First-principles data

Q: What does r²SCAN give for Gd2TaSnC2 (P63/mmc)?
A: The ⟨γ⟩_Wulff is 1.31 J m⁻², the area fraction of the dominant facet family in the Wulff shape is 41 %, the flatness of the Wulff construction is 1, the particle elongation (Gibbs–Wulff construction) is 1.25, the ECS sphericity is 0.92 and the formation energy of a 5 nm nanoparticle is -0.420 eV per atom.

Q: What does HSE06 give for Al8Sb3As5 (P-42m, no. 111)?
A: The theoretical energy band gap is 1.4 eV.

Q: What does r²SCAN give for Zn2CaSr2 (I4/mmm, no. 139)?
A: The modulus of rigidity is 15 GPa and the E is 37 GPa.

Q: What does r²SCAN give for Ni4O3 (P4/mmm)?
A: The ρ_calc is 7.20 g/cm³, the formation energy with respect to competing phases is 55 meV atom⁻¹, the energy of cohesion is 4.82 eV per atom and the D(E_F) is 0.15 per eV per atom.

Task: estimate the the study of doping limits (r2SCAN+rVV10, against HSE06's band edges) result for Al2BaTe4 (P2/m, no. 10).
Answer: p-type Fermi-level pinning energy above the valence-band maximum -0.01 eV, n-type doping limit below the conduction band minimum 0.05 eV and higher of the two doping limits, each measured into the gap from its band edge 0.05 eV

Task: estimate the r²SCAN result for the Bi2Na6O(10-14) surface (R-3, no. 148) (remark: on (10−14), next to Na and O).
Answer: E_ads(dissociated H2, adjacent fragments, r2SCAN) -0.56 eV

Q: What does r2SCAN+rVV10 give for BeZn2S3 (Cc, no. 9)?
A: The cell volume per atom is 18 A^3/atom.

Task: estimate the r2SCAN+rVV10 result for B1 InSe.
Answer: modulus of rigidity 14 GPa and E 39 GPa

Q: What does r²SCAN give for the spinel Al2ZnSe4(111) surface?
A: The surface energy γ is 0.4 J m⁻².

Q: What does r²SCAN give for Ti2HfPdS6 (R-3, no. 148)?
A: The modulus of rigidity is 34 GPa and the E is 87 GPa.

Task: estimate the r2SCAN+rVV10 result for Bi3Sr4 (I-43d, no. 220).
Answer: B_0 33 GPa

Q: What does r²SCAN give for Nb2PtSe6 (P-3m1) (remark: the magnetic order is undecided)?
A: The magnetic moment is 0.2 μB per atom.

Task: estimate the r²SCAN result for WTa4C5 (I4/m, no. 87).
Answer: B_0 346 GPa

Task: estimate the HSE06 result for HgCaRb2F6 (P21/c, no. 14).
Answer: theoretical energy band gap 5.3 eV

Task: estimate the r2SCAN+rVV10 result for AlMg3Sb2P (C2221, no. 20).
Answer: B_0 49 GPa

Task: estimate the r²SCAN result for BePb2Si2O7 (P-421m, no. 113) (remark: without LO-TO splitting).
Answer: top zone-centre optical mode 1012 cm-1